Simulation summary

| formula | case | functional | remark | result |
|---|---|---|---|---|
| OH-passivated Si(111) with one OH per outermost Si atom | etch step (*Si)3Si(OH) + HCl(g) → (*Si)3SiCl + H2O(g) (HCl replacing OH), simulation box with 1.15 nm² in-plane area | r2SCAN+rVV10 | the saddle covers only a later part of the step | zero-point correction to the activation barrier (from the start of the path) 0.06 eV; ΔZPE (separated reactants → TS) 0.14 eV |
| clean Si(001)-2×1 | reaction AsH3(g) → AsH2* + H* (dissociative adsorption) at neighbouring atoms of two dimers in one row (bare Ge and bare Ge), 2.36 nm² cell | r2SCAN+rVV10 | - | zero-point correction to E<sub>a</sub> from the adsorbed state -0.10 eV; ZPE(TS) − ZPE(separated reactants) -0.03 eV; zero-point energy correction to the adsorption energy before reaction 0.07 eV |
| otherwise pristine GaP(001)-2×4 in the mixed-dimer model | reaction H* + H* → H2(g) (recombinative desorption) at the two atoms of one dimer (Ga-H and P-H), slab model with a 2.36 nm² lateral cell | r2SCAN+rVV10 | the surface rearranged as it relaxed | ZPE correction to E<sub>a</sub> -0.10 eV; ΔZPE of reaction (to separated products) -0.13 eV |
| amorphous SiO2 with 1.4 free OH per nm² | etch step (*O)2SiF2 + HF(g) → (*O)SiF3 + *OH (HF breaking the Si-O back bond; once the site has reacted with 1 HF), at the Si that starts bonded to F at 1.58, F at 1.58, O at 1.59 and O at 1.60 Å, whose 1.60 Å bond breaks, 1.45 nm² cell | r2SCAN+rVV10 | one patch of a glass that a learned potential made; one site of one small amorphous model; the surface is metastable, as it has a lower form | ZPE(TS) − ZPE(adsorbed reactant) -0.07 eV; ΔZPE (separated reactants → TS) 0.00 eV; ZPE correction to the reactant adsorption energy 0.08 eV; ZPE correction to the reaction energy (separated reactants → product) 0.08 eV |
| fluorinated monoclinic ZrO2(-111), with 18.0 F per nm² | ligand transfer F* + AlCl(CH3)2 → CH3* + AlFCl(CH3), which hands CH3 to a top Zr atom (originally bonded to 5 F and 3 O), 1.33 nm² cell | r2SCAN+rVV10 | the starting site has a lower form; the surface is metastable, as it has a lower form | zero-point vibrational energy correction to the barrier from the adsorbed state -0.01 eV; ΔZPE of the transition state relative to the separated reactants 0.05 eV; zero-point correction to the adsorption energy before reaction 0.06 eV; ΔE<sub>ZPE</sub> for the reaction, from isolated reactants to isolated products 0.00 eV |
| NiAl(110) with 1.1 Cl per nm² on its terrace | etch step *AlCl2 + *Cl → AlCl3(g) (the Al is an adatom, and takes Cl from the terrace), 0.92 nm² cell | r2SCAN+rVV10 | - | ZPVE correction to the reaction barrier -0.01 eV; ΔZPE of reaction with the products at infinite separation -0.01 eV |
| hydroxylated monoclinic HfO2(001), with 7.6 bridging OH per nm² | etch step *Hf + *OH + HF(g) → *Hf-F + H2O(g) (HF turning OH into H2O), 1.06 nm² cell | r2SCAN+rVV10 | - | zero-point vibrational energy correction to the barrier from the adsorbed state -0.03 eV; ΔZPE of the transition state relative to the separated reactants 0.05 eV; zero-point correction to the adsorption energy before reaction 0.08 eV; ΔE<sub>ZPE</sub> for the reaction, from isolated reactants to isolated products 0.00 eV |
| clean mixed-dimer InP(001)-(2×4) surface | reaction PH2C(CH3)3(g) → PHC(CH3)3* + H* (dissociative adsorption; PHC(CH3)3 goes to the In atom and H to the P atom) at the two atoms of one dimer (bare In and bare P), slab model with a 2.77 nm² lateral cell | r2SCAN+rVV10 | - | zero-point correction to E<sub>a</sub> from the adsorbed state -0.12 eV; ZPE(TS) − ZPE(separated reactants) -0.10 eV; zero-point energy correction to the adsorption energy before reaction 0.02 eV; zero-point energy correction to the reaction energy from the separated reactants to the product -0.02 eV |
| clean Ge(100) p(2×2) with asymmetric dimers | etch step CCl4(g) → CCl3 (on 1 Ge) + Cl (on 1 Ge) (CCl4 breaking its C-Cl bond), periodic surface cell, 1.28 nm² in area | r2SCAN+rVV10 | - | zero-point vibrational energy correction to the barrier from the adsorbed state -0.03 eV; ΔZPE of the transition state relative to the separated reactants -0.02 eV; zero-point correction to the adsorption energy before reaction 0.01 eV; zero-point energy correction to the reaction energy, from separated reactants to product 0.01 eV |
| α-AlF<sub>3</sub>(01-12) decorated with a single added AlF<sub>3</sub> unit | ligand transfer F* + Al(CH3)3 → CH3* + AlF(CH3)2, which hands CH3 to the added Al atom (originally bonded to 5 F), periodic surface cell, 1.92 nm² in area | r2SCAN+rVV10 | - | zero-point vibrational energy correction to the barrier from the adsorbed state -0.08 eV; ΔZPE of the transition state relative to the separated reactants 0.06 eV; zero-point correction to the adsorption energy before reaction 0.13 eV; ΔE<sub>ZPE</sub> for the reaction, from isolated reactants to isolated products 0.01 eV |
| bare Ir(111) | etch step HF(g) → F (on 1 Ir) + H (on 1 Ir) (HF breaking its H-F bond), 1.02 nm² cell | r2SCAN+rVV10 | - | zero-point vibrational energy correction to the barrier from the adsorbed state -0.13 eV; ΔZPE of the transition state relative to the separated reactants -0.10 eV; zero-point correction to the adsorption energy before reaction 0.02 eV; zero-point energy correction to the reaction energy, from separated reactants to product -0.02 eV |
| hydroxylated hexagonal La2O3(0001), with 10.0 OH per nm² | etch step *La + *OH + HBr(g) → *La-Br + H2O(g) (HBr turning OH into H2O), periodic surface cell, 1.20 nm² in area | r2SCAN+rVV10 | the saddle covers only a later part of the step; the saddle may be that of another motion; the surface has many forms, and lower ones may exist; the surface is metastable, as it has a lower form | ΔE<sub>ZPE</sub> for the forward barrier, taken from the beginning of the path 0.00 eV; ΔZPE of the transition state relative to the separated reactants 0.17 eV |
| 4H-SiC(000-1) with bilayer-height steps and H termination away from the reaction site | reaction Si2H6(g) → SiH3* + SiH3* (dissociative adsorption; SiH3 goes to the C atom and SiH3 to the Si atom) at an atom of a step's edge and a top atom bonded to it (bare Si and bare C), slab model with a 2.62 nm² lateral cell | r2SCAN+rVV10 | - | zero-point correction to E<sub>a</sub> from the adsorbed state -0.02 eV; ZPE(TS) − ZPE(separated reactants) 0.02 eV; zero-point energy correction to the adsorption energy before reaction 0.03 eV |
| bare Pd(111) surface | etch step CHF3(g) → CHF2 (on 1 Pd) + F (on 3 Pd) (CHF3 breaking its C-F bond), periodic surface cell, 1.05 nm² in area | r2SCAN+rVV10 | r2SCAN+rVV10's magnetism here may be an artefact | zero-point vibrational energy correction to the barrier from the adsorbed state -0.16 eV; ΔZPE of the transition state relative to the separated reactants -0.16 eV; zero-point correction to the adsorption energy before reaction 0 eV; zero-point energy correction to the reaction energy, from separated reactants to product -0.08 eV |
| α-phase Al<sub>2</sub>O<sub>3</sub>(0001) surface after hydroxylation, with an areal density of bridging OH of 15.3 nm⁻² | reaction O-AlEt2* + H2O → O-AlEt(OH)* + C2H6 (co-reactant's ligand exchange; following O-H* + AlEt3 → O-AlEt2* + C2H6; the grafted Al is bonded to one O and one OH of the surface), slab model with a 1.37 nm² lateral cell | r2SCAN+rVV10 | - | zero-point correction to E<sub>a</sub> from the adsorbed state -0.11 eV; ZPE(TS) − ZPE(separated reactants) -0.02 eV; zero-point energy correction to the adsorption energy before reaction 0.09 eV; change in zero-point energy from the separated reactants to the separated products 0.11 eV |
| β-Si<sub>3</sub>N<sub>4</sub>(0001) with 6.0 surface NH<sub>2</sub> and 6.0 surface NH species per square nanometre | reaction N-H* + SiMe3Cl → N-SiMe3* + HCl (first ligand exchange), slab model with a 1.50 nm² lateral cell | r2SCAN+rVV10 | - | zero-point correction to E<sub>a</sub> from the adsorbed state -0.07 eV; ZPE(TS) − ZPE(separated reactants) -0.03 eV; zero-point energy correction to the adsorption energy before reaction 0.03 eV; change in zero-point energy from the separated reactants to the separated products -0.10 eV |